(HF)3(NF3) (P1) / HSE06+D3 / magnetic moment 0.00 μB/atom
hexagonal Ba1 Cd1 O1 S1 (P6₃mc) / DFT-r2SCAN / magnetic moment 0.00 μB/atom
YNiTe4 (P4/nmm) / r²SCAN+rVV10 / magnetic moment 0.00 μB/atom
hexagonal Mg1 Na6 O4 (P6₃mc) / DFT-r2SCAN / magnetic moment 0.00 μB/atom
monoclinic O6 Sn1 Te2 (P2₁) / DFT-r2SCAN / magnetic moment 0.00 μB/atom
BaAu2GeSe4 (I222) / r²SCAN+rVV10 / magnetic moment 0.00 μB/atom
NH4GeBr3 (R3) / r²SCAN+rVV10 / magnetic moment 0.00 μB/atom
tetragonal N1 Pd1 Sr1 (P4₂/mmc) / DFT-PBE / magnetic moment 0.00 μB/atom
monoclinic F6 Li3 Lu1 (C2) / r²SCAN+rVV10 / magnetic moment 0.00 μB/atom
SbSBr (P21/m) / r²SCAN+D4 / magnetic moment 0.00 μB/atom
tetragonal S4 Sc2 Zr1 (P4/mmm) / DFT-r2SCAN / magnetic moment 0.00 μB/atom
cubic Cs1 I3 In1 (Pm3̄m) / r²SCAN+rVV10 / magnetic moment 0.00 μB/atom